| Crystal | Space group | Case | Theory | Remark | Result |
|---|---|---|---|---|---|
| Cd5S2Se3 | C2, #5 | neutral antisite S on the Se sublattice (S_Se) (site 2 of 2), 40-atom supercell, elemental reference states | MACE-MPA-0 (machine-learned potential) | - | formation energy 0.0 eV |
| LaAuAgGe2 | I-4m2 | (100) surface, 4.4 Å film | MS-B86bl | - | work function 3.7 eV |
| Hf2ZrCoCu2Al3 | Amm2, #38 | - | MACE-MPA-0 (machine-learned potential) | - | formation energy -0.5 eV/atom |
| MgZn3SeTe3 | R3m, #160 | As substituting for Se (As_Se), 1-in-4 replacement | HSE | doubtful | net spin moment of the cell 0.250 μB; largest spin moment on one atom 0.048 μB |
| Sc2Co3Ge | P63/mmc, #194 | - | SevenNet-0 (machine-learned potential) | - | formation energy -0.6 eV/atom |
| Ag2La4HgSn | Pmmm | - | r²SCAN | - | calculated band gap 0.0 eV |
| Hf4CuGa | P4/mcc, #124 | neutral Cu monovacancy (V_Cu), periodic cell with 24 atoms | GGA-PBEsol | - | density of states within about 0.4 eV of the Fermi level 1.049 states/eV per atom |
| Nb3Rh | Fm-3m, #225 | (110) slab, 6.8 Å slab | HSE | doubtful: it includes the strain energy of another functional's geometry | surface energy 2.6 J/m2 |
| Cu2HfS3 | P21/m | (100) surface, 12.1 Å film | GGA-PBEsol | - | electron affinity 4.5 eV |
| TiMn2S6 | C2/m, #12 | - | r²SCAN | doubtful: it includes the strain energy of another functional's geometry | formation energy -1.0 eV/atom |
| CaHf3N4 | P63/mmc, #194 | neutral N self-interstitial (N_i), 48-atom supercell, elemental reference states | r²SCAN | - | formation energy 2.3 eV |
| CsCl-type ZrCo | - | (110) slab, 11.1 Å slab | MVS | not the ground state | work function 3.9 eV |
| HfVSi | Fmmm, #69 | - | PBEsol+DMFT | - | largest lasting moment of a d shell in the paramagnet 0.198 μB; largest instantaneous moment of a d shell 1.844 μB; mass enhancement of the quasiparticles 1.188 |
| Na2PdH6 | Fm-3m | (111) surface, 16.7 Å film | HSE | - | calculated smallest direct gap 4.172 eV |
| Ag2Cr2SiS6 | C2/m, #12 | - | HSE | not the ground state | calculated widest gap near the Fermi level 1.787 eV; calculated gap between filled and empty levels 1.787 eV; largest spin moment on one atom 3.026 μB |
| Cd3ZnSe3Te | Cm, #8 | (010) slab, 8.6 Å slab | HISS | - | electron affinity 3.7 eV |
| HfTiN2 | P63/mmc | (11-20) surface, 7.7 Å film | r²SCAN+SOC | - | density of states within about 0.2 eV of the Fermi level 0.371 states/eV per atom |
| Ti3Ta4NbC4 | P3m1 | neutral Nb vacancy, 48-atom cell | HSE | - | density of states within about 0.4 eV of the Fermi level 0.484 states/eV per atom |
| Ga4TeSeS2 | Pm, #6 | isolated sheet, thickness of 2 layers | HSE06+D3 | - | calculated band gap 2.1 eV |
| Ac2SiBr2 | P-3m1, #164 | isolated sheet, thickness of 3 layers | HISS | - | ionization energy 5.1 eV |
| Pd2Te3 | P-3m1, #164 | - | r²SCAN | - | volume 24 Å³/atom |
| Sc4NiPt3Pd4Zn2Cd2 | Fmm2, #42 | - | MACE-MPA-0 (machine-learned potential) | - | shear modulus (Hill average) 46.27 GPa; Young's modulus (Hill average) 123.8 GPa; highest zone-centre vibration of the computed cell 232.4 cm⁻¹; energy of mixing from Sc2Pt2Pd2ZnCd and Sc2Ni2Pd2ZnCd in the P-4m2 structure 2.345 meV/atom; Poisson's ratio (Hill average) 0.338; longitudinal speed of sound in a polycrystal 4.338 km/s |
| AlB2-type MgB2 | - | Co substituting for Mg (Co_Mg), 1-in-8 replacement | r²SCAN+rVV10 | doubtful: it includes the strain energy of another functional's geometry | substitution energy 0.7 eV |
| hafnon (HfSiO4) | - | Cd substituting for Si (Cd_Si), 1-in-6 replacement | r²SCAN | - | net spin moment of the cell 1.999 μB; largest spin moment on one atom 0.449 μB |
| SrMgPdGe2 | I-4m2, #119 | In substituting for Pd (In_Pd), 1-in-5 replacement | HSE | - | density of states within about 0.4 eV of the Fermi level 0.223 states/eV per atom |
| zinc-blende SiGe | - | vanadium substituting for Si, 1-in-27 replacement | SOGGA | doubtful: the moment doesn't fit the electron count, so bands are partly filled on this k-mesh | net spin moment of the cell 1.75 μB; largest spin moment on one atom 1.560 μB |
| Ta4WCr | P4/mmm | - | GGA-PBEsol | without LO-TO splitting | highest zone-center phonon frequency 239 cm-1 |
| SrBiCuS3 | Cmcm, #63 | - | r²SCAN | - | onset of strong absorption (10 per μm) 2.337 eV; reflectance at 589 nm 31.35 %; refractive index at 589 nm 3.533; extinction coefficient at 589 nm 0.188; refractive index at 193 nm 1.469; extinction coefficient at 193 nm 2.054 |
| Ba2InGa7 | P-4m2, #115 | neutral antisite In on the Ga sublattice (In_Ga) (site 2 of 5), 30-atom supercell, elemental reference states | GGA-PBEsol | - | formation energy 0.2 eV |
| Zn5S3Te2 | R3m, #160 | Cl substituting for S (Cl_S) (site 3 of 3), 1-in-12 replacement | r²SCAN | - | substitution energy 1.5 eV |
| Zr3AuC | Cmcm, #63 | neutral antisite Au on the Zr sublattice (Au_Zr) (14-fold site), periodic cell with 30 atoms | r²SCAN | doubtful: a label or description may not fit the structure that was computed | mean outward shift of the defect site's first shell of neighbours 0.011 Å |
| In3GaSe4 | Cm, #8 | Ge substituting for In (Ge_In) (site 3 of 3), 1-in-12 replacement | DFT-LDA | - | calculated gap between filled and empty levels 0.000 eV |